nickel monosilicide (NiSi) (Pnma, No. 62), Cu diffusion by exchange with a vacancy, replacing silicon, paired with a silicon vacancy, b the shortest and c the longest axis by optB86b-vdW on r2SCAN geometries (remark: not checked against measurements) → solute–vacancy binding enthalpy at 0 K (positive when the pair is bound) -0.19 eV
ruthenium aluminide (RuAl) (Pm$\bar{3}$m, No. 221), Sn diffusion by exchange with a vacancy, substitutional on the Al site, paired with V_Al by DFT-r2SCAN (remark: not checked against measurements; a structure wasn't relaxed in its final electronic state; the vacancy wasn't relaxed in its final electronic state) → solute–vacancy binding enthalpy at 0 K (positive when the pair is bound) 0.34 eV
NiAl (Pm-3m), Zn migration by the vacancy mechanism, on Al's site, paired with a vacancy of Al by DFT-r2SCAN (remark: not checked against measurements) → solute–vacancy binding enthalpy at 0 K (positive when the pair is bound) 0.08 eV
tantalum carbide (TaC) (Fm$\bar{3}$m, No. 225), Mn diffusion by exchange with a vacancy, substitutional on the C site, paired with V_C by RPBE on r2SCAN geometries (remark: not checked against measurements) → solute–vacancy binding enthalpy at 0 K (positive when the pair is bound) 0.10 eV